DFT results

When the gas-phase reaction CoCp(vtms)(CO) → CoCp(vtms) + CO (vtms: vinyltrimethylsilane) is calculated with PBE0-D3(BJ), the length of the Co-C bond to the dissociating ligand before dissociation is 1.719 angstrom, the overall Wiberg-Mayer bond order between the leaving ligand and the rest of the complex is 0.97, the inverse compliance constant of the breaking bond is 334 N/m, the atoms-in-molecules (AIM) charge on the leaving ligand in the reactant is -0.20 e and the D_e to unrelaxed fragments is 151 kJ/mol.
We ran PBE0-D3(BJ) on the gas-phase reaction Co(CO)2(NO)(CNMe) → Co(CO)2(NO) + CNMe (CNMe: methyl isocyanide) and found that its length of the Co-C bond to the dissociating ligand before dissociation is 1.855 angstrom, its overall Wiberg-Mayer bond order between the leaving ligand and the rest of the complex is 0.52, its inverse compliance constant of the breaking bond is 191 N/m, its atoms-in-molecules (AIM) charge on the leaving ligand in the reactant is 0.01 e and its D_e to unrelaxed fragments is 179 kJ/mol.
When the gas-phase reaction CoCp(C2Me2)(CO) → CoCp(CO) + butyne (C2Me2: 2-butyne, butyne: 2-butyne) is calculated with PBE0-D3(BJ), the length of the Co-C bond to the dissociating ligand before dissociation is 1.974 angstrom, the overall Wiberg-Mayer bond order between the leaving ligand and the rest of the complex is 0.93, the atoms-in-molecules (AIM) charge on the leaving ligand in the reactant is -0.14 e and the D_e to unrelaxed fragments is 166 kJ/mol.
When the gas-phase reaction Co(CO)2(NO)(N2) → Co(CO)(NO)(N2) + CO is calculated with PBE0-D3(BJ), the length of the Co-C bond to the dissociating ligand before dissociation is 1.812 angstrom, the overall Wiberg-Mayer bond order between the leaving ligand and the rest of the complex is 0.69, the inverse compliance constant of the breaking bond is 220 N/m, the atoms-in-molecules (AIM) charge on the leaving ligand in the reactant is -0.15 e and the D_e to unrelaxed fragments is 165 kJ/mol.
We ran PBE0-D3(BJ) on the gas-phase reaction CoCp(C2H4)(CO) → CoCp(CO) + C2H4 and found that its length of the Co-C bond to the dissociating ligand before dissociation is 1.991 angstrom, its overall Wiberg-Mayer bond order between the leaving ligand and the rest of the complex is 1.05, its atoms-in-molecules (AIM) charge on the leaving ligand in the reactant is -0.19 e and its D_e to unrelaxed fragments is 169 kJ/mol.
When the gas-phase reaction CoMe(CO)4 → CoMe(CO)3 + CO is calculated with PBE0-D3(BJ), the length of the Co-C bond to the dissociating ligand before dissociation is 1.779 angstrom, the overall Wiberg-Mayer bond order between the leaving ligand and the rest of the complex is 0.66, the inverse compliance constant of the breaking bond is 249 N/m, the atoms-in-molecules (AIM) charge on the leaving ligand in the reactant is -0.12 e and the D_e to unrelaxed fragments is 180 kJ/mol.
When the gas-phase reaction Co(CO)2(NO)(CNMe) → Co(CO)(NO)(CNMe) + CO (CNMe: methyl isocyanide) is calculated with PBE0-D3(BJ), the length of the Co-C bond to the dissociating ligand before dissociation is 1.794 angstrom, the overall Wiberg-Mayer bond order between the leaving ligand and the rest of the complex is 0.70, the inverse compliance constant of the breaking bond is 237 N/m, the atoms-in-molecules (AIM) charge on the leaving ligand in the reactant is -0.17 e and the D_e to unrelaxed fragments is 172 kJ/mol.